Relaxed structures from a DFT study of an O vacancy near the interface of amorphous Al2O3 on bixbyite In2O3(001)

They can include metastable forms and reference structures, such as a clean host or a free molecule. Learned potentials proposed many of the starting structures, and made any amorphous part.

A periodic cell (Al88In96O275, charge +1, net moment 1 μB), relaxed in HSE06:
459
Lattice="10.1571 10.1571 0 -10.1571 10.1571 0 0 0 26.5713" pbc="T T T"
O -0.567 3.203 0.003
O 1.551 11.293 0.04
O -0.6 13.413 0.082
O 2.022 14.643 0.147
O -3.671 3.965 0.213
O -3.73 14.099 0.2
O 1.945 4.482 0.256
O -6.296 9.468 0.33
O 3.863 9.47 0.376
In 0.21 15.247 0.81
In -7.471 7.77 0.906
In 2.68 7.757 0.965
In -2.272 2.669 1.149
In 0.085 4.937 1.086
In 7.614 7.758 1.136
In 0.209 9.793 1.091
In -2.339 12.772 1.108
In 0.212 20.001 1.075
In 2.703 2.778 1.238
In -4.855 5.403 1.218
In -2.566 7.721 1.153
In 2.686 12.947 1.222
In 5.354 5.411 1.27
In -4.898 10.698 1.259
In 5.277 10.715 1.267
O -0.849 1.23 2.118
O 1.206 6.414 2.15
O -3.858 9.076 2.139
O 6.308 9.062 2.136
O -0.874 11.411 2.109
O 1.184 16.591 2.093
O -5.977 14.189 2.245
O 4.141 14.188 2.244
O -6.174 6.777 2.298
O 4.035 6.779 2.337
O 1.711 9.14 2.436
O -8.446 9.157 2.395
O -1.406 4.125 2.497
O -3.4 6.309 2.517
O -1.091 8.656 2.483
O -6.502 11.481 2.549
O -3.29 16.426 2.498
O -1.087 18.813 2.461
O 3.631 11.503 2.557
O -3.666 11.875 2.636
O 6.481 11.86 2.644
O 1.224 13.841 2.583
O 1.372 3.613 2.685
In 2.646 5.226 3.33
In -2.354 10.247 3.346
In 7.822 10.273 3.343
In 2.618 15.39 3.296
In 0.474 17.913 3.633
In -0.18 2.672 3.704
In -4.657 7.733 3.663
In 0.479 7.738 3.666
In 5.517 7.758 3.674
In -0.118 12.726 3.7
In -5.262 12.827 3.771
In 4.896 12.831 3.768
In -7.505 10.299 3.994
In 2.681 10.281 4.002
In -2.38 5.215 4.059
In -2.412 15.412 4.119
O -6.164 8.71 4.746
O 1.347 1.692 4.841
O -1.06 6.796 4.805
O 4.008 8.711 4.768
O 1.377 11.831 4.84
O -3.719 13.826 4.825
O 6.424 13.829 4.827
O 1.711 16.515 4.845
O -1.06 16.969 4.807
O 3.657 4.125 4.919
O 1.726 6.345 4.888
O -3.385 9.168 4.859
O 6.786 9.176 4.856
O -1.397 11.391 4.876
O 8.741 11.424 4.876
O 3.624 14.284 4.903
O -0.949 14.18 5.103
O -3.847 6.427 5.232
O 6.303 6.437 5.234
O -8.917 9.102 5.195
O 1.256 9.097 5.219
O -0.966 4.028 5.268
O -6.066 11.479 5.276
O 4.1 11.48 5.283
In 0.152 0.491 6.231
In -2.391 2.693 6.239
In 2.682 2.693 6.241
In 0.148 5.576 6.235
In -7.492 7.772 6.209
In -2.413 7.765 6.218
In 2.67 7.765 6.231
In 7.755 7.79 6.229
In -4.938 9.953 6.211
In 5.227 9.963 6.223
In -2.385 12.827 6.214
In 2.694 12.851 6.245
In 5.206 15.05 6.239
In 0.157 15.737 6.202
In 0.166 10.624 6.252
In -4.952 15.045 6.26
O 1.271 4.043 7.209
O -6.074 6.433 7.189
O 4.096 6.434 7.205
O -0.984 9.11 7.183
O -3.818 11.508 7.172
O 6.337 11.515 7.188
O 1.241 14.197 7.184
O -0.974 19.273 7.182
O -6.523 9.197 7.537
O 3.64 9.2 7.55
O -3.343 14.272 7.537
O -1.424 16.5 7.534
O -1.042 1.723 7.64
O -3.373 4.124 7.558
O -1.429 6.357 7.555
O -3.756 8.747 7.621
O 6.408 8.752 7.627
O -8.444 11.433 7.587
O 1.715 11.436 7.59
O -1.038 11.889 7.623
O 1.328 16.964 7.624
O 1.33 6.809 7.652
O -6.128 13.817 7.68
O 4.014 13.822 7.675
In 2.679 5.242 8.446
In -2.409 10.318 8.403
In 7.754 10.328 8.413
In 2.672 15.403 8.433
In 0.494 2.702 8.769
In -5.302 7.79 8.752
In -0.21 7.781 8.771
In 4.861 7.795 8.762
In -4.578 12.858 8.779
In 0.492 12.861 8.77
In 5.569 12.865 8.783
In -0.204 17.937 8.761
In -2.395 5.248 9.095
In -7.479 10.321 9.109
In 2.678 10.323 9.117
In -2.385 15.401 9.089
O -3.747 6.828 9.834
O 6.419 6.824 9.83
O -1.045 3.67 9.865
O 1.327 8.765 9.89
O -1.432 9.218 9.928
O 8.726 9.209 9.928
O 6.79 11.449 9.939
O -3.359 11.45 9.931
O -6.139 11.891 9.927
O 4.015 11.893 9.935
O -1.039 13.826 9.875
O 1.33 18.912 9.881
O 1.705 4.128 9.981
O 3.635 6.392 9.964
O 1.705 14.287 9.973
O 3.629 16.545 9.957
O -3.794 4.071 10.303
O -0.97 6.438 10.327
O -6.071 9.157 10.31
O 4.086 9.159 10.318
O -3.785 14.23 10.291
O -0.96 16.59 10.317
O 1.255 1.364 10.351
O 1.253 11.528 10.354
In -2.376 2.72 11.281
In 2.68 2.69 11.344
In 0.136 4.888 11.302
In -4.909 5.615 11.282
In 5.254 5.616 11.282
In -7.474 7.826 11.302
In -2.434 7.804 11.276
In 2.682 7.831 11.306
In 7.727 7.793 11.276
In 0.117 10.009 11.305
In -4.962 10.699 11.322
In 5.195 10.696 11.328
In -2.368 12.883 11.284
In 2.68 12.85 11.35
In 0.146 15.046 11.31
In 0.121 20.157 11.298
O 6.292 9.144 12.218
O -3.864 9.157 12.222
O -6.024 14.21 12.161
O 4.132 14.206 12.175
O 1.235 6.44 12.343
O -0.982 1.375 12.367
O -0.978 11.544 12.38
O 1.241 16.592 12.355
O -1.406 4.128 12.63
O -3.356 6.38 12.596
O -1.063 8.786 12.627
O -8.475 9.2 12.648
O -3.738 11.99 12.618
O 6.419 11.971 12.629
O -3.352 16.529 12.603
O -1.059 18.929 12.628
O 1.354 3.66 12.741
O -6.125 6.886 12.68
O 4.03 6.884 12.682
O 1.681 9.206 12.66
O -1.391 14.291 12.651
O -6.53 11.48 12.836
O 3.618 11.48 12.848
O 1.368 13.821 12.758
In 2.73 5.283 13.38
In -2.482 10.309 13.427
In 7.679 10.292 13.418
In 2.749 15.439 13.401
In 0.395 7.766 13.786
In -5.231 12.919 13.842
In 0.393 17.913 13.793
In -0.167 2.738 13.908
In -4.632 7.756 13.922
In 5.512 7.761 13.928
In -0.156 12.903 13.929
In 4.925 12.897 13.853
In -2.282 5.321 14.144
In -2.27 15.482 14.161
In -7.591 10.231 14.265
In 2.555 10.237 14.289
O 3.818 4.262 14.805
O -1.231 6.994 14.85
O 3.9 14.462 14.831
O -3.167 8.969 14.866
O 6.983 8.967 14.863
O -1.23 17.149 14.88
O -5.975 9.081 14.973
O 4.159 9.072 14.986
O 1.063 1.417 15.063
O -3.439 3.568 15.064
O 1.065 11.589 15.096
O -3.419 13.765 15.089
O -4.023 6.159 15.246
O 2.134 6.293 15.248
O -1.473 11.299 15.2
O 8.677 11.287 15.19
O 5.789 11.411 15.211
O -4.335 11.45 15.178
O -0.817 4.173 15.316
O 6.124 6.172 15.256
O 2.155 16.442 15.253
O 1.098 8.916 15.436
O -0.781 14.331 15.367
O 1.12 19.071 15.416
Al -2.884 12.194 15.79
Al 7.249 12.159 15.78
Al -2.146 8.078 15.928
Al 7.987 8.081 15.94
Al -5.36 10.345 16.047
Al -0.012 0.18 16.076
Al -0.014 10.345 16.099
Al 4.761 10.313 16.096
Al -4.162 4.727 16.215
O -6.807 11.343 16.242
Al 3.047 4.938 16.277
O 3.333 11.338 16.286
Al -4.118 14.923 16.261
Al 3.104 15.122 16.302
O 1.591 3.877 16.411
O 1.656 14.055 16.451
Al 1.916 2.099 16.708
Al 0.039 4.779 16.712
Al 1.655 7.299 16.669
Al 1.733 17.486 16.66
Al 1.918 12.267 16.762
Al 0.103 14.942 16.751
O -1.025 9.07 16.915
O -1.013 19.218 16.898
O -5.519 14.272 17.117
O 0.093 6.509 17.198
O 4.636 14.249 17.159
O 0.193 16.673 17.222
O -3.096 7.624 17.342
O -2.719 4.868 17.362
O 7.053 7.63 17.361
O -2.679 15.065 17.404
O 0.633 1.09 17.515
O -4.497 9.987 17.515
O 0.633 11.241 17.545
O 7.299 12.218 17.548
O 2.833 6.118 17.639
O 5.55 9.909 17.593
O -2.814 12.265 17.559
O 3.042 16.395 17.604
O 1.437 8.488 18.031
O 1.471 18.718 17.978
O -0.41 3.942 18.304
Al -0.331 8.12 18.347
Al -0.274 18.305 18.325
Al -2.178 3.483 18.398
Al -2.683 6.298 18.38
Al -2.125 13.673 18.425
O -0.353 14.133 18.376
Al -2.571 16.511 18.402
O 2.452 2.785 18.454
Al -4.265 8.427 18.469
O 2.429 12.961 18.53
Al -5.985 13.365 18.548
Al 5.841 8.314 18.579
Al 4.149 13.39 18.607
Al -3.61 11.025 18.712
Al 6.496 10.989 18.709
O -5.951 8.219 18.934
O 4.135 7.981 18.977
O -4.194 6.502 19.235
Al 1.089 3.598 19.328
Al -6.349 6.421 19.302
Al 2.59 8.701 19.344
Al -7.555 8.764 19.291
Al 0.754 10.846 19.28
Al -9.408 10.881 19.255
Al 3.335 6.204 19.394
O 6.224 6.617 19.422
O -1.375 6.946 19.426
O -5.144 11.976 19.369
O 5.009 11.993 19.398
O -1.249 17.135 19.435
Al 1.103 13.735 19.478
O -3.313 9.427 19.566
O 6.813 9.43 19.587
O -0.424 9.517 19.616
O -0.412 19.699 19.592
O -3.255 3.924 19.703
O 4.296 4.565 19.656
O -3.211 14.074 19.73
O 4.203 14.748 19.715
O -7.717 10.445 19.773
O 2.457 10.405 19.762
O 7.715 11.624 20.035
O 0.293 2.208 20.149
O -2.442 11.605 20.054
O 2.216 17.43 20.126
O 1.882 4.885 20.232
O 0.283 12.316 20.198
O 2.111 7.322 20.312
Al -4.247 5.299 20.615
Al 8.232 9.854 20.637
O 1.82 14.885 20.625
Al -4.218 15.47 20.587
Al -1.918 9.847 20.661
Al -6.216 11.186 20.764
Al 3.922 11.159 20.78
Al -3.643 12.733 20.927
Al 6.46 12.73 20.904
O 4.281 6.246 21.222
O -5.766 6.37 21.193
Al -1.594 6.792 21.241
Al -1.646 16.974 21.228
Al 3.7 4.247 21.418
Al 1.57 16.48 21.445
Al -0.918 2.28 21.531
O -7.05 12.64 21.514
O 3.075 12.582 21.515
Al 3.612 14.367 21.483
Al 1.666 6.162 21.638
Al -0.855 12.425 21.618
O -2.867 5.704 21.688
O -4.614 11.392 21.735
O 5.53 11.38 21.737
O -2.865 15.848 21.739
O -2.265 8.379 21.79
O 7.865 8.4 21.784
O -6.427 9.51 21.779
O 3.747 9.483 21.783
O -4.696 14.101 21.792
O 5.426 14.103 21.787
O -0.108 6.125 21.985
O -0.995 10.694 22.05
O 9.171 10.707 21.996
O -0.137 16.338 21.96
O -2.419 2.962 22.091
O -2.367 13.125 22.115
Al -6.15 7.742 22.217
Al 3.985 7.707 22.19
O 0.134 3.397 22.479
O 0.208 13.546 22.55
O 2.484 4.677 22.675
Al 1.812 2.871 22.793
O 2.375 17.452 22.765
O 2.401 7.351 22.873
O -8.672 11.152 22.943
Al 1.877 12.935 22.905
O 1.488 11.076 22.954
Al -3.24 4.231 23.084
Al -3.211 14.409 23.078
O 2.786 14.593 23.065
Al 2.939 10.118 23.215
Al -7.223 10.194 23.188
Al -3.211 8.298 23.335
Al 6.918 8.336 23.327
Al 0.001 0.099 23.382
Al -0.197 4.959 23.384
Al -0.002 10.225 23.43
Al -0.179 15.137 23.354
O 5.216 7.733 23.49
O -4.929 7.762 23.511
Al -4.423 11.352 23.479
Al 5.709 11.364 23.478
O 0.127 18.743 23.92
O 0.121 8.571 23.985
O -3.26 10.021 23.98
O 6.885 10.047 23.984
O -1.725 4.688 24.146
O -6.049 11.096 24.126
O 4.095 11.074 24.131
O -1.703 14.884 24.142
O -4.02 5.414 24.154
O -3.982 12.888 24.179
O 6.158 12.894 24.184
O -4.022 15.551 24.179
O -2.191 7.402 24.433
O -2.212 17.606 24.426
O 0.912 15.978 24.514
Al 1.779 17.817 24.492
O 1.641 3.158 24.58
O 0.863 5.871 24.553
Al 1.764 7.693 24.555
O -7.646 9.33 24.607
O 2.506 9.338 24.686
O 1.638 13.157 24.681
O -0.675 1.064 24.767
O -0.688 11.199 24.827
Al 4.833 6.348 24.899
Al -5.293 6.369 24.911
Al 2.44 14.891 24.966
Al 2.321 4.856 25.148
Al -2.645 5.828 25.232
Al -2.645 16.027 25.2
O 4.109 4.578 25.294
Al -0.694 7.768 25.415
Al -2.247 10.461 25.387
Al 7.915 10.535 25.372
O 3.179 16.994 25.387
Al -0.699 18.008 25.364
O 3.145 6.801 25.47
O 4.216 14.771 25.481
Al 0.467 2.254 25.564
Al -4.906 13.407 25.581
Al 5.311 13.39 25.64
Al -6.937 10.618 25.73
Al 0.425 12.373 25.659
Al 3.22 10.622 25.769
O -4.09 6.724 26.298
O 6.051 6.704 26.298
O 0.889 8.059 26.35
O -1.542 9.127 26.339
O 8.628 9.182 26.315
O 0.889 18.206 26.289
O -5.952 12.147 26.44
O -1.351 6.334 26.538
O -8.574 11.312 26.51
O -3.232 11.271 26.53
O 6.933 11.325 26.535
O 4.208 12.138 26.451
O -1.346 16.531 26.495

A periodic cell (Al88In96O275), relaxed in HSE06:
459
Lattice="10.1571 10.1571 0 -10.1571 10.1571 0 0 0 26.5713" pbc="T T T"
O 1.56 11.3 0.034
O -3.194 11.36 0.019
O -0.601 13.398 0.082
O -3.659 3.983 0.197
O -3.732 14.153 0.177
O 1.98 14.669 0.171
O 1.946 4.48 0.26
O -6.287 9.475 0.336
O 3.859 9.475 0.373
In -7.481 7.774 0.918
In 0.154 15.185 0.945
In 2.669 7.768 0.966
In -2.273 2.676 1.145
In 0.084 4.94 1.09
In 7.605 7.776 1.13
In 0.2 9.813 1.107
In 0.212 19.999 1.077
In 2.711 2.779 1.245
In -4.851 5.409 1.217
In -2.563 7.725 1.161
In -2.329 12.903 1.245
In 2.688 12.966 1.219
In 5.341 5.436 1.264
In -4.875 10.715 1.258
In 5.272 10.726 1.265
O -0.848 1.237 2.11
O 1.191 6.414 2.15
O -3.857 9.071 2.137
O 6.308 9.096 2.134
O -0.856 11.391 2.138
O 1.198 16.599 2.11
O -5.969 14.191 2.245
O 4.156 14.192 2.245
O -6.168 6.782 2.299
O 4.002 6.782 2.332
O 1.709 9.142 2.438
O -8.448 9.16 2.401
O -1.406 4.126 2.497
O -3.397 6.306 2.52
O -1.093 8.641 2.489
O -3.352 16.506 2.484
O -1.086 18.823 2.462
O -6.508 11.483 2.55
O 3.633 11.508 2.555
O 6.486 11.879 2.638
O 1.26 13.835 2.614
O 1.371 3.616 2.685
O -3.688 11.844 2.679
In 2.649 5.228 3.325
In 7.817 10.275 3.334
In 2.632 15.396 3.305
In -2.347 10.249 3.35
In 0.465 17.902 3.64
In -0.178 2.669 3.7
In -4.653 7.735 3.662
In 0.478 7.738 3.666
In 5.534 7.741 3.67
In -0.147 12.754 3.709
In -5.261 12.823 3.782
In 4.898 12.83 3.767
In -2.335 15.283 3.937
In -7.503 10.295 3.993
In 2.678 10.286 3.998
In -2.379 5.212 4.061
O 1.344 1.688 4.844
O -1.058 6.791 4.81
O -6.162 8.705 4.751
O 4.015 8.704 4.76
O 1.37 11.834 4.838
O -3.717 13.8 4.843
O 6.429 13.823 4.832
O -1.053 16.914 4.777
O 3.653 4.123 4.918
O 1.725 6.341 4.887
O -3.384 9.158 4.862
O 6.795 9.168 4.852
O -1.402 11.374 4.898
O 8.74 11.421 4.871
O 3.636 14.28 4.908
O 1.724 16.507 4.861
O -3.845 6.42 5.236
O 6.344 6.391 5.188
O -8.915 9.095 5.197
O 1.262 9.093 5.221
O -0.926 14.141 5.208
O -0.963 4.023 5.268
O -6.075 11.468 5.285
O 4.103 11.474 5.282
In 0.149 0.479 6.224
In -2.386 2.684 6.234
In 2.685 2.691 6.237
In 0.153 5.572 6.231
In -7.491 7.764 6.209
In -2.41 7.761 6.217
In 2.678 7.759 6.221
In -4.934 9.95 6.21
In 5.235 9.946 6.208
In 0.163 10.623 6.245
In -2.377 12.828 6.23
In 2.692 12.845 6.239
In -4.919 15.045 6.232
In 5.211 15.043 6.241
In 0.153 15.719 6.203
In -2.4 17.891 6.186
O 1.27 4.037 7.21
O -6.067 6.426 7.197
O 4.109 6.426 7.194
O -0.978 9.1 7.186
O -3.818 11.499 7.184
O 6.339 11.501 7.184
O 1.265 14.192 7.206
O -0.98 19.255 7.164
O -6.52 9.189 7.541
O 3.646 9.192 7.547
O -1.419 16.496 7.545
O -1.042 1.71 7.639
O -3.365 4.113 7.561
O -1.425 6.349 7.558
O -3.752 8.739 7.626
O 6.414 8.726 7.608
O -8.445 11.426 7.587
O 1.718 11.428 7.59
O -1.035 11.871 7.649
O -3.347 14.264 7.562
O 1.332 16.958 7.63
O 1.339 6.802 7.651
O -6.125 13.815 7.674
O 4.024 13.812 7.677
In 2.691 5.233 8.433
In -2.407 10.313 8.405
In 7.752 10.303 8.393
In 2.677 15.395 8.433
In 4.867 7.785 8.748
In -0.207 17.93 8.748
In 0.495 2.694 8.762
In -5.3 7.785 8.75
In -0.205 7.775 8.764
In -4.578 12.857 8.775
In 0.497 12.855 8.77
In 5.575 12.852 8.776
In -2.393 5.241 9.093
In -7.477 10.316 9.105
In 2.683 10.316 9.11
In -2.382 15.396 9.092
O -3.745 6.821 9.836
O 6.419 6.82 9.836
O -1.042 3.662 9.864
O 1.329 8.759 9.89
O -1.43 9.21 9.932
O 8.726 9.203 9.923
O -3.36 11.444 9.939
O 6.795 11.435 9.933
O -6.138 11.887 9.929
O 4.019 11.887 9.937
O -1.033 13.821 9.883
O 1.328 18.907 9.88
O 1.709 4.124 9.978
O 3.638 6.385 9.961
O 1.711 14.283 9.986
O 3.631 16.539 9.962
O -3.792 4.063 10.303
O -0.968 6.432 10.328
O -6.071 9.152 10.313
O 4.089 9.152 10.314
O -3.783 14.225 10.305
O -0.959 16.587 10.325
O 1.256 1.359 10.352
O 1.259 11.52 10.357
In -2.374 2.711 11.273
In 2.68 2.687 11.338
In 0.139 4.881 11.295
In -4.908 5.609 11.279
In 5.255 5.612 11.28
In -7.475 7.821 11.298
In -2.431 7.799 11.272
In 2.685 7.824 11.299
In 7.729 7.788 11.273
In 0.12 10.003 11.301
In -4.959 10.696 11.319
In 5.199 10.689 11.32
In 2.681 12.845 11.35
In -2.368 12.878 11.284
In 0.148 15.042 11.31
In 0.119 20.15 11.29
O 6.292 9.139 12.218
O -3.863 9.152 12.222
O -6.025 14.207 12.165
O 4.135 14.202 12.18
O 1.235 6.435 12.341
O -0.981 1.37 12.366
O -0.974 11.539 12.382
O 1.241 16.588 12.359
O -1.407 4.123 12.627
O -3.356 6.377 12.596
O -1.061 8.781 12.629
O -8.477 9.195 12.648
O -3.736 11.985 12.625
O 6.42 11.966 12.627
O -3.353 16.528 12.607
O -1.06 18.926 12.627
O 1.354 3.656 12.741
O -6.125 6.883 12.681
O 4.029 6.881 12.683
O 1.683 9.199 12.662
O -1.39 14.286 12.656
O -6.532 11.479 12.838
O 1.372 13.817 12.766
O 3.617 11.476 12.852
In 2.729 5.28 13.378
In -2.478 10.305 13.424
In 7.679 10.289 13.414
In 2.75 15.437 13.401
In 0.398 7.761 13.786
In -5.234 12.918 13.84
In 4.925 12.895 13.849
In 0.392 17.911 13.791
In -0.17 2.736 13.903
In -4.632 7.758 13.918
In 5.511 7.76 13.925
In -0.158 12.902 13.93
In -2.283 5.319 14.14
In -2.272 15.48 14.162
In -7.594 10.23 14.262
In 2.552 10.235 14.287
O 3.815 4.263 14.808
O -1.232 6.993 14.85
O 3.902 14.464 14.835
O -3.167 8.969 14.866
O 6.981 8.967 14.863
O -1.232 17.148 14.88
O -5.977 9.081 14.973
O 4.157 9.072 14.988
O 1.059 1.417 15.063
O -3.443 3.568 15.063
O 1.063 11.587 15.098
O -3.424 13.765 15.09
O -4.024 6.161 15.245
O 2.123 6.293 15.246
O -1.477 11.298 15.201
O 8.673 11.287 15.19
O 5.783 11.412 15.211
O -4.343 11.452 15.184
O -0.82 4.172 15.313
O 6.12 6.173 15.259
O 2.153 16.441 15.255
O 1.095 8.915 15.438
O -0.785 14.328 15.37
O 1.116 19.071 15.415
Al -2.89 12.193 15.789
Al 7.244 12.158 15.779
Al -2.148 8.077 15.928
Al 7.984 8.08 15.939
Al -5.366 10.344 16.049
Al -0.016 0.18 16.076
Al -0.017 10.345 16.101
Al 4.756 10.314 16.097
Al -4.168 4.728 16.212
O -6.814 11.34 16.247
Al 3.041 4.939 16.277
O 3.328 11.337 16.291
Al -4.124 14.923 16.263
Al 3.101 15.123 16.303
O 1.585 3.878 16.41
O 1.652 14.055 16.45
Al 1.91 2.099 16.709
Al 0.032 4.78 16.709
Al 1.646 7.301 16.67
Al 1.728 17.485 16.661
Al 1.914 12.268 16.765
Al 0.098 14.941 16.753
O -1.028 9.071 16.916
O -1.016 19.218 16.898
O -5.526 14.273 17.121
O 0.085 6.509 17.2
O 4.633 14.252 17.162
O 0.188 16.671 17.222
O -3.097 7.626 17.342
O -2.726 4.871 17.361
O 7.05 7.633 17.36
O -2.683 15.065 17.404
O 0.626 1.091 17.515
O -4.502 9.984 17.515
O 0.627 11.243 17.549
O 7.291 12.218 17.547
O 2.827 6.122 17.635
O 5.546 9.911 17.593
O -2.821 12.266 17.558
O 3.036 16.395 17.605
O 1.43 8.489 18.035
O 1.465 18.719 17.977
O -0.421 3.941 18.296
Al -0.28 18.309 18.327
Al -2.188 3.484 18.396
Al -2.684 6.301 18.382
Al -0.338 8.126 18.353
Al -2.132 13.672 18.426
O -0.358 14.133 18.377
Al -2.575 16.512 18.401
O 2.443 2.785 18.453
Al -4.269 8.425 18.472
O 2.424 12.967 18.532
Al 5.834 8.315 18.579
Al -5.994 13.364 18.552
Al 4.144 13.396 18.612
Al -3.619 11.026 18.713
Al 6.488 10.991 18.712
O -5.959 8.222 18.932
O 4.127 7.985 18.974
O -4.195 6.509 19.233
Al 1.078 3.604 19.322
Al -6.361 6.426 19.307
Al 2.586 8.707 19.345
Al -7.562 8.768 19.292
Al -9.414 10.886 19.258
Al 0.746 10.853 19.285
Al 3.312 6.2 19.396
O 6.215 6.617 19.415
O -1.381 6.955 19.432
O -5.156 11.971 19.366
O 5 11.996 19.399
O -1.255 17.14 19.433
Al 1.098 13.742 19.482
O -3.319 9.427 19.568
O 6.807 9.431 19.588
O -0.431 9.524 19.619
O -0.419 19.704 19.592
O -3.263 3.927 19.701
O 4.281 4.563 19.661
O -3.221 14.076 19.726
O 4.198 14.756 19.717
O -7.725 10.448 19.775
O 2.449 10.412 19.761
O -2.453 11.608 20.048
O 7.705 11.626 20.034
O 0.284 2.215 20.148
O 2.208 17.432 20.124
O 1.856 4.909 20.204
O 0.278 12.323 20.204
O 2.108 7.334 20.319
Al -4.253 5.308 20.615
Al 8.225 9.858 20.64
O 1.817 14.893 20.623
Al -4.221 15.477 20.588
Al -1.926 9.858 20.667
Al -6.215 11.188 20.769
Al 3.915 11.165 20.787
Al -3.636 12.739 20.931
Al 6.454 12.736 20.907
O 4.279 6.249 21.221
O -5.767 6.384 21.192
Al -1.646 16.981 21.23
Al -1.604 6.806 21.252
Al 3.71 4.247 21.427
Al -0.922 2.286 21.537
O -7.049 12.644 21.514
O 3.071 12.591 21.521
Al 3.607 14.375 21.489
Al 1.571 16.485 21.454
Al 1.656 6.165 21.637
Al -0.841 12.437 21.638
O -2.873 5.71 21.685
O -4.608 11.399 21.739
O 5.524 11.386 21.74
O -2.865 15.853 21.73
O -2.276 8.396 21.802
O 7.862 8.406 21.784
O -6.426 9.523 21.778
O 3.734 9.492 21.782
O -4.692 14.105 21.792
O 5.422 14.111 21.785
O -0.117 6.133 21.988
O 9.168 10.712 21.997
O -0.139 16.346 21.957
O -2.424 2.969 22.091
O -0.997 10.704 22.052
O -2.36 13.137 22.111
Al 3.975 7.713 22.188
Al -6.146 7.755 22.222
O 0.127 3.404 22.478
O 2.472 4.681 22.648
O 0.214 13.563 22.559
Al 1.807 2.878 22.791
O 2.375 17.474 22.759
O 2.393 7.353 22.872
O -8.676 11.157 22.938
Al 1.882 12.955 22.924
O 1.483 11.091 22.961
Al -3.248 4.237 23.087
Al -3.207 14.417 23.085
O 2.785 14.616 23.065
Al 2.929 10.126 23.219
Al -7.225 10.203 23.191
Al 6.916 8.337 23.333
Al -0.002 0.103 23.386
Al -0.204 4.965 23.389
Al -3.213 8.331 23.36
Al -0.009 10.236 23.44
Al -0.183 15.154 23.363
O 5.209 7.746 23.481
O -4.929 7.782 23.516
Al -4.424 11.365 23.487
Al 5.703 11.367 23.483
O 0.123 18.75 23.925
O 0.113 8.577 23.984
O -3.26 10.05 24.018
O 6.883 10.054 23.983
O -1.736 4.697 24.145
O -6.051 11.107 24.125
O 4.088 11.08 24.132
O -1.708 14.892 24.143
O -4.032 5.421 24.153
O -3.98 12.902 24.176
O 6.146 12.905 24.178
O -4.025 15.566 24.167
O -2.198 7.41 24.438
O -2.212 17.604 24.424
O 0.865 5.868 24.549
O 0.907 16.011 24.5
Al 1.771 17.83 24.491
O 1.639 3.167 24.574
Al 1.754 7.695 24.556
O -7.641 9.337 24.609
O 2.5 9.34 24.684
O 1.645 13.18 24.692
O -0.674 1.075 24.765
O -0.682 11.214 24.826
Al -5.3 6.375 24.918
Al 4.827 6.353 24.893
Al 2.421 14.928 25.002
Al 2.32 4.864 25.157
Al -2.655 5.835 25.237
Al -2.656 16.027 25.218
O 4.103 4.579 25.269
Al -0.709 7.796 25.423
Al -2.247 10.527 25.431
Al 7.917 10.54 25.372
O 3.168 16.989 25.378
Al -0.7 17.995 25.375
O 3.134 6.8 25.467
O 4.205 14.779 25.505
Al 0.472 2.261 25.567
Al -4.896 13.422 25.586
Al 5.308 13.401 25.642
Al -6.931 10.624 25.738
Al 0.429 12.387 25.664
Al 3.21 10.628 25.773
O -4.096 6.732 26.296
O 6.029 6.73 26.279
O 0.879 8.069 26.348
O -1.555 9.153 26.344
O 8.626 9.189 26.31
O 0.892 18.231 26.294
O -5.944 12.156 26.438
O -1.357 6.346 26.537
O -8.569 11.321 26.508
O 6.93 11.34 26.524
O 4.21 12.147 26.451
O -1.353 16.541 26.502
O -0.567 3.213 26.568
